Computed values

initially bare tetragonal SrTiO3(001), SrO-ended, after replacing 14.9 O per nm² by S (A = 1.21 nm² per surface cell) was studied in r²SCAN+rVV10 (remark: a rebuilt layer, which a real surface needn't reach; the slab may be too thin), where its highest occupied level of the slab's upper half (relative to vacuum) equals -5.07 eV and its lowest unoccupied level of the slab's upper half (relative to vacuum) equals -3.95 eV.